Calculated properties

At the r2SCAN+rVV10 level, a gain peak (mostly the rock of CH3 bonded to N; the lower in wavenumber of 2 such) in the infrared difference spectrum (after less before, reacting groups only, field normal to the surface, 20 cm-1 line width) of the step Si-H* + Hf(NEtMe)4 → Si-NEtMe* + HfH(NEtMe)3 on Si(100)-(2×1)-H phase with all dimers doubly occupied as H–Si–Si–H (1.2 nm² surface cell) (remark: not checked against measurements; the product may have lower forms) shows an infrared intensity gained (per cell, as that of one line of the same height) of 1.9 km/mol.